Calculations on the band of the Si-O stretch of OH bonded to In and Si (one mode per cell) at the reacting site after the step O-SiMe3* + InMe3 → O-InMe2* + SiMe4 (earlier: SiMe3(NMe2) binds at O-H and loses NMe2 as HNMe2) on Q³ α-cristobalite SiO2(101) surface (4.9 SiOH nm⁻²) (simulation cell of 1.6 nm²) with rev-vdW-DF2 (remark: not checked against measurements; the product may have lower forms) yield an absolute IR intensity A per cell (E-field perpendicular to the surface) of 58 km/mol. With HSE06 ΔSCF on r2SCAN+rVV10 geometries, we obtain for a C atom (in a molecule with no bond to the surface; bonded to 2 O and C) of intact adsorbed CF3COOH on Si(100)-(2×1) with one OH and one H coadsorbed on each dimer in a non-alternating arrangement along the row (adsorbed at an areal density of 0.85/nm²) (remark: the surface is metastable, as it has a lower form; at best metastable, as a reacted form is lower; less sure, as electrons probably drifted into a level that the hole pulls down; a charge-transfer final state, so the main line may lie higher) an EB(C 1s) (adsorbate-free surface E_vac = 0, calibrated to one experimental line) of 293.62 eV. Calculations on the reaction N2O* → NO* + N* on Mo(110) precovered with 2.3 acac per nm² (1.75 nm² cell, acac: acetylacetonate) with r2SCAN+rVV10//rev-vdW-DF2 (remark: the same calculation in rev-vdW-DF2 missed its lab check on clean surfaces' barriers; the layer has a lower arrangement that the search missed; the barrier may be too high, as the path starts above the reactants' lowest state; the layer rearranges into a higher form than its reference, and a lower one may exist; the clean surface's cell may differ in width; the clean surface's value is doubtful) yield a change in transition-state energy from the clean surface, with both energies relative to the gas of 0.36 eV. With B3LYP-D4/C-PCM with 12 explicit outer waters, we obtain for [Ga(NH2OH)3(H2O)3]³⁺ in aqueous solution (octahedral, singlet, ligand bound by 3 O on N, protonated at amine N ×3; ligand, in any protonation state: hydroxylamine) a mean bond length from Ga to the ligand's O on N of 1.991 Å, an average gallium–water bond length of 2.020 Å, a number of hydrogen bonds donated to outer-sphere water molecules of 11 and a number of HOH···solute hydrogen bonds from the outer waters of 4.